| crystal | space group | system | functional | remark | result |
|---|---|---|---|---|---|
| HgIr2Se4 | P2/m | - | r2SCAN | - | shear modulus 14 GPa; Young's modulus 38 GPa |
| K2SrTa2O7 | I4/mmm | - | r2SCAN | - | net moment 0.00 μB per atom |
| SmEr3S6 | P21/m | - | the study of doping limits (r2SCAN, against HSE06's band edges) | - | n-type doping limit below the conduction-band bottom -0.81 eV; p-type doping limit above the valence-band top -0.13 eV |
| layered alpha-lithium aluminum oxide | - | - | r2SCAN+rVV10 | - | net moment 0.00 μB per atom |
| Sc7As3Se | P4/nmm | - | r2SCAN | - | shear modulus 54 GPa; Young's modulus 134 GPa |
| ordered Mg0.75Cd0.25S | P-43m | - | r2SCAN | - | shear modulus 20 GPa; Young's modulus 54 GPa |
| Sr3Ga2O6 | I4/mmm | - | HSE06 | - | computed least direct gap 3.57 eV |
| Sn9Te8 | P4/m | - | r2SCAN+rVV10 | - | energy of formation -0.14 eV per atom |
| HfPdAu | P4/nmm | - | r2SCAN | - | energy of formation -0.80 eV per atom |
| TlAgCd2S4 | Pmn21 | neutral Ag vacancy | r2SCAN+rVV10 | - | change of the net moment by a vacancy 0.00 μB |
| BaTi10Tc8Ge2 | P4/mmm | - | r2SCAN | - | net moment 0.00 μB per atom |
| Pd33Se4 | Cmmm | - | r2SCAN+rVV10 | the magnetic order is undecided | net moment 0.24 μB per atom |
| Ca3CdF8 | Pm-3m | - | HSE06 | - | computed band gap 7.32 eV |
| Ba5VMo4O20 | P-1 | - | r2SCAN+U | the magnetic order is undecided | largest atomic moment 0.60 μB; magnetisation 0.00 T |
| Mg5Zn7O12 (0 0 1) | Pm | - | band alignment in G0W0 (on r2SCAN's bands) | about 0.5 eV less on a face of like energy | ionisation energy by G0W0 8.17 eV; electron affinity by G0W0 at the most stable face 3.75 eV |
| La7YZr6N14 | R-3 | - | r2SCAN | - | energy of formation -1.75 eV per atom |